First-principles data

NiSi [Pnma], randomly placed V atoms on Ni sites, 12.0 per 100 lattice sites, or 24% of the Ni sites, begun with parallel moments by GGA-PBEsol (remark: a cell changed shape, which a film might not allow) => mean absolute local magnetic moment 0.01 μ_B, max. abs. site magnetic moment 0.51 μ_B
P42/nmc-phase HfO2 with 3.12% La and 3.12% Y cation substitution, compensated by vacancies on 1.56% of the O sites, stress-free, Hf30LaYO63 SQS supercell, one configuration by LDA (remark: not checked against measurements; the tetragonal cell is distorted, and is tetragonal only on average) => calculated VBM–CBM gap (counting any defect levels) 4.18 eV
amorphous In-Ga mixed oxide with a molar In-to-Ga ratio of 3:1, In atom (bonded to 5 O; to 6 O without the defect; 2.55 Å from the defect) at an O vacancy holding one H (charge +1; as H on metal; the missing O was bonded to 2 In and 2 Ga; nearest metals Ga at 1.9 Å, In at 2.3 Å, Ga at 2.4 Å, In at 2.5 Å and Ga at 3.4 Å) by HSE06 on r2SCAN geometries (remark: such values missed their lab check, which had only other elements; a learned potential made the glass; the structure isn't a minimum in HSE06; includes a lasting rearrangement of the glass) => indium-115 quadrupolar coupling C_Q -254 MHz
polar o-phase (Pca21) Hf0.5Zr0.5O2 (111) layer between two grounded Ir (111) contacts, 6 cation planes thick, ordered alloy, fcc Ir strained to fit the film, abrupt single-domain model, polarization counted from cubic fluorite, with 1 O removed for each outermost cation at its top interface, polarized away from the top interface by RPBE on r2SCAN+rVV10 geometries (remark: not checked against measurements) => out-of-plane electric field E_film (negative if opposed to the polarization P) 3.4 MV/cm
clean Ru(0001) surface, band of the antisymmetric deformation of CH3 bonded to Si (mixed with the antisymmetric deformation of CH3 bonded to Ru and Si; 2 modes per cell) at the reacting site after the step SiHMe3 → SiMe3* + H*, 1.0 nm² per periodic cell by r2SCAN+rVV10 (remark: the product may have lower forms) => relative contribution of the named vibration to the band 76 %
OH-terminated AlN(0001) with H2O replacing OH on one in four of the top Al atoms, surface O atom (bonded to 2 H and Al; donating an H bond to Cl, donating an H bond to O; level with the adsorbate-free surface's top heavy atom) beside reacted HCl (split into Cl (with no bond to the surface) and H (on O)), θ = 1.00 nm⁻² by r2SCAN on r2SCAN+rVV10 geometries (remark: the slab has an unscreened polarization field; the surface is metastable, as it has a lower form; other products may be lower) => ground-state partial charge on O from Bader analysis -1.46 e, QTAIM charge of O in the presence of the core hole, including the hole's charge -0.88 e
reaction Ti(N(CH3)2)4* + H* → Ti(N(CH3)2)3* + HN(CH3)2* on Si/Ti-terminated C54-TiSi2(131) (axes a < b < c) by harmonic transition-state theory on optB88-vdW//rev-vdW-DF2 (remark: the same calculation in rev-vdW-DF2 missed its lab check on barriers; only an estimate, as no saddle converged) => log10 of the forward rate coefficient in s⁻¹ per surface site at 200 °C, for unit coverages of the reactants 6.5, log10 of the forward rate coefficient in s⁻¹ per surface site at 300 °C, for unit coverages of the reactants 8.0, log10 of the forward rate coefficient in s⁻¹ per surface site at 400 °C, for unit coverages of the reactants 9.0, log10 of the reverse rate constant in s⁻¹ at 300 °C, per site at unit coverages -9.4
ordered Ga0.875Al0.125As [F-43m], P-on-Al substitution (P_Al), ordered alloy by HSE => max. stable charge state q 2 e, minimum stable charge state 0.00 e
clean Ir(111) surface, band of the bend of CH bonded to two C and Co (mixed with the C-C stretch of CH bonded to two C and Co; the 4th highest in wavenumber of 6 such; 2 modes per cell) at the reacting site after the step CoCp(CO)2 → Co(C5H5)(CO)* + CO*, 1.0 nm² per periodic cell by GGA-PBEsol (remark: such values missed their lab check in r2SCAN+rVV10; the product may have lower forms) => ω_harm (intensity-weighted mean) 986 cm^-1
ordered Hf0.5Zr0.5O2 [Pc], W-on-Hf substitution paired with an interstitial H atom (W_Hf–H_i), polar orthorhombic phase, Hf and Zr in alternate (001) planes, charge 0, spin 1/2, about C1 symmetry, nucleus: O with 1 Hf at 2.10 Å, 1 H at 2.11 Å, 2 Zr at 2.15 to 2.26 Å and 1 W at 2.22 Å, 2.22 Å from the atom with the most spin by HSE => smallest-magnitude principal value of the ¹⁷O hyperfine tensor 0.17 MHz, intermediate-magnitude principal value of the ¹⁷O hyperfine tensor 5.51 MHz, ¹⁷O principal hyperfine coupling constant (largest in magnitude) 9.23 MHz, core correction A_1c to the ¹⁷O Fermi-contact hyperfine coupling -0.29 MHz
clean (0001) facet of hexagonal La2O3, band of the antisymmetric La-O stretch of O bonded to Hf and three La (one mode per cell) at the reacting site after the step HfCl4 → HfCl3* + Cl*, 1.2 nm² per periodic cell by rev-vdW-DF2 (remark: such values missed their lab check in r2SCAN+rVV10; other bonds also changed, which the equation doesn't show; the product may have lower forms; less sure, as it couples to atoms that were held) => vibrational frequency in the harmonic approximation 389 cm^-1
Σ3 (55-1)/(117)[1-10] asymmetric tilt grain boundary in fcc Cu, cutoff 450 eV, 53-site bicrystal, shortest transverse dimension 2.5 Å, GBs spaced 13 Å, strained in tension along the normal at 0 K with transverse lattice vectors frozen by RPBE (remark: not checked against measurements; usually a few % past an instability) => theoretical tensile strength from the maximum of the normal stress–strain curve 11.8 GPa
wolfram [Pm-3n], interstitial Fe (Fe_i) diffusion by PBEsol on r2SCAN geometries (remark: not checked against measurements; activation energies built on it missed their lab check) => barrier to long-range 3D migration 0.69 eV
the gas-phase dissociative ionization e⁻ + Sb(OH)(OiPr)2 → Sb(OH)(OiPr) + OiPr⁺ (rearranged) + 2 e⁻ by PBE0-D3(BJ)//ωB97X-D3(BJ) (remark: not checked against measurements) => thermochemical reaction threshold ΔE(0 K) 8.86 eV
an O vacancy near the interface of SiO2 on relaxed Si0.75Ge0.25(001), 0.0 Å into the amorphous SiO2 from interface 1, at a site bonded to 2 Si by HSE (remark: one site in one model) => net spin polarization N↑ − N↓ in charge state 0 0.00 μ_B, minimum silicon–silicon separation across the vacancy in the 0 charge state 2.42 Å
near-interface H interstitial in the o-HfO2(100)/a-SiO2 stack, site in a-SiO2 at 1.5 Å from interface no. 2, bound to 1 O in the +1 state and to 1 Hf plus 1 Si in the -1 state by r²SCAN (remark: one site in one model; one charge is only metastable; the H stays a proton, with its electrons on the stack's own atoms; the same calculation in HSE06 missed its lab check) => CTL (+1/0) relative to the o-HfO2 VBM 5.32 eV
periclase (magnesia), B-on-Mg substitution paired with a Mg vacancy (B_Mg–V_Mg), charge 0, spin 1/2, about Cs symmetry, nucleus: O with 6 Mg at 2.08 to 2.14 Å, 2.95 Å from the atom with the most spin, mean of 2 alike by r2SCAN on HSE06 geometries (remark: HSE06, which gave the structure, may spread the hole too far) => ¹⁷O quadrupole coupling constant -0.84 MHz, local spin population from Voronoi analysis 0.040 electrons
gas-phase protolysis Nb((CH3)3CN)(N(CH3)2)3 + CH3CH(CH3)OH → Nb(CH3CH(CH3)O)((CH3)3CN)(N(CH3)2)2 + HN(CH3)2 by ωB97M-V//ωB97X-D3(BJ) => Eckart κ(T) for the highest transition state at T = 100 °C 1, Eckart κ(T) for the highest transition state at T = 200 °C 1, Eckart κ(T) for the highest transition state at T = 300 °C 1, Eckart κ(T) for the highest transition state at T = 400 °C 1
bare Rh(111) surface, ordered monolayer of the sulfonic acid C6H6O3S (R-SO3H → RSO3* + ½ H2, R = phenyl), 2-molecule cell, 4.02 molecules/nm² by optB88-vdW on rev-vdW-DF2 geometries (remark: not checked against measurements) => monolayer formation energy per molecule from the uncoated substrate and the vapor (negative values favorable) -1.71 eV
second intermediate in the aqueous cleavage of the Ge-Ge bond of Ge(OGeH3)2(GeH3)-GeH3 (a cluster model of germanium under its native oxide) by water, 3 further explicit waters, in pure water, associative path; at this point: with the bond broken and a new group on the center by B3LYP-D4/C-PCM => distance between the central Ge and the leaving Ge 4.204 Å
amorphous In-Zn oxide (In:Zn = 1:2), O atom (bonded to 1 In and 4 Zn; 2.72 Å from the defect) at an O vacancy (charge 0; the missing O was bonded to 3 Zn; nearest metals Zn at 1.5 Å, Zn at 1.7 Å, Zn at 1.7 Å, Zn at 2.9 Å and Zn at 3.2 Å) by r²SCAN (remark: not checked against measurements; a learned potential made the glass; with the core hole its sign may differ) => O 1s binding energy shift in the initial-state approximation, relative to the O mean in the pristine film 0.07 eV, defect-induced initial-state shift in the O 1s binding energy of the same atom 0.09 eV
4H-carborundum, Ca-on-Si substitution (Ca_Si), 4H polytype, charge -1, spin 1/2, on the quasi-cubic site of Si, about Cs symmetry, nucleus: Si with 4 C at 1.86 to 1.90 Å, 1.86 Å from the atom with the most spin, mean of 3 alike by DD-PBE0 on HSE06 geometries => local spin population from Voronoi analysis 0.004 electrons
gaseous BiI, name: bismuth monoiodide by binary-encounter-Bethe (BEB) theory on G0W0 levels//ωB97X-D3(BJ) (remark: not checked against measurements) => total cross section for ionization by electron impact at 70 eV 10.9 Å², total cross section for ionization by electron impact at 100 eV 9.69 Å², total cross section for ionization by electron impact at 200 eV 6.78 Å², total cross section for ionization by electron impact at 500 eV 3.62 Å², total cross section for ionization by electron impact at 1000 eV 2.11 Å²
Si(100)-(2×1), with one OH and one H on each dimer, and every OH on the same side of the row, band of the O-H stretch of OH bonded to Si (one mode per cell) at the reacting site before the step O-H* + O-MoO2Cl* → (O)2MoO2* + HCl (earlier: MoO2Cl2 binds at O-H and loses Cl as HCl), 1.2 nm² cell by rev-vdW-DF2 => vibrational frequency in the harmonic approximation 3659 cm^-1